[EAM (force field)] Fe3Co6Ni2Pd4 in Cm: bulk modulus = 160 GPa
[PBEsol] Nb2W2Mo3C7 in P3m1: bulk modulus = 354 GPa
[PET-OMAD-S (machine-learned potential)] ordered Hf0.5Zr1.5V2C3N in Pm: bulk modulus = 258 GPa
[PET-OMAD-S (machine-learned potential)] Y2GeSb in Cmcm: bulk modulus = 68 GPa
[MACE-MPA-0 (machine-learned potential)] Sr3Al2Sn4 in C2/m: bulk modulus = 37 GPa
[PBEsol] SrSi2 in P-3m1: bulk modulus = 59 GPa; vs experiment: SrSi2 (SrSi2 type, P4332): bulk modulus = 50.3 GPa
[HSE06] Pt9CuZn2 in P4/mmm: bulk modulus = 235 GPa
[PBEsol] Sc6As2PSb3 in C2/m: bulk modulus = 84 GPa